Computed values

Task: estimate the r2SCAN+rVV10 result for K4NaBi11Fe12O38 in I-4m2.
Answer: net magnetic moment μ 0.00 μB per atom